Computed values

HSE06 ΔSCF run on HfO2 on SiO2 (both amorphous), Hf atom (bonded to 6 O at 1.98 to 2.20 Å; 3.7 Å from the defect's centre; 3.5 Å into the amorphous HfO2 from the interface) at interstitial H (charge +1; 4.0 Å into the amorphous HfO2 from the interface) in a stack (remark: atoms' shifts narrowly missed their lab check; one small model of the interface; includes a wider rearrangement of the stack; the frozen core made Hf's shifts 21% too large in test molecules) finished: XPS binding-energy shift of Hf 4f from the same atom's defect-free value = 0.15 eV
PBEsol ΔSCF on HSE06 geometries run on amorphous HfO2 on amorphous InGaZnO4, Hf atom (bonded to 6 O at 2.02 to 2.35 Å; bonded to the added O; 0.5 Å into the amorphous HfO2 from the interface) at interstitial O (charge 0; 0.5 Å into the amorphous HfO2 from the interface) in a stack (remark: atoms' shifts narrowly missed their lab check; one small model of the interface; the frozen core made Hf's shifts 21% too large in test molecules) finished: Hf 4f chemical shift from the average binding energy in the bulk-like region of the amorphous HfO2 in the absence of the defect = 0.36 eV, Hf 4f initial-state shift with respect to the average binding energy in the interior of the amorphous HfO2 without the defect = 0.36 eV, core-hole relaxation contribution to the Hf 4f chemical shift vs. the defect-free a-HfO2 interior average = 0.00 eV